Simulation summary

Task: estimate the SevenNet-0 (machine-learned potential) result for AgF4La in P-6m2, hexagonal.
Answer: ΔHf -2.92 eV/atom

Q: What does DFT-PBEsol give for Ca2HfO6Sn in Fm-3m, cubic?
A: The ΔHf is -2.79 eV/atom.

Q: What does PBE+D3(BJ) give for HfS2Se2Zr in P-3m1, trigonal?
A: The ΔHf is -1.51 eV/atom.

Task: estimate the MACE-MPA-0 (machine-learned potential) result for β-AlGaO3.
Answer: ΔHf -2.53 eV/atom

Task: estimate the PET-OMat-S (machine-learned potential) result for Au4PbSiP2As2 in Amm2.
Answer: ΔHf 0.09 eV/atom

Task: estimate the DFT-PBE result for W3Fe3C in Fd-3m.
Answer: ΔHf -0.03 eV/atom

Task: estimate the r2SCAN+rVV10 result for TaRhCo2 in P4/mmm (remark: doubtful: it includes the strain energy of another functional's geometry).
Answer: ΔHf -0.24 eV/atom

Task: estimate the DFT-PBE result for CsGe2I6Rb in P4/mmm, tetragonal (remark: doubtful: it includes the strain energy of another functional's geometry).
Answer: ΔHf -0.90 eV/atom

Task: estimate the DFT-PBEsol result for BaHf2O6Sr in P4/mmm, tetragonal.
Answer: ΔHf -3.47 eV/atom

Task: estimate the PET-OMat-S (machine-learned potential) result for AlCuInTi in P4mm, tetragonal.
Answer: ΔHf -0.19 eV/atom

Q: What does DFT (LDA) give for BiLaO6ScY in Pm, monoclinic (remark: doubtful: it includes the strain energy of another functional's geometry)?
A: The ΔHf is -3.00 eV/atom.

Q: What does DFT (LDA) give for ordered NbAs0.25P0.75 in Cc, monoclinic (Cc atomic arrangement with 38% mixed pairs)?
A: The ΔHf is -1.02 eV/atom.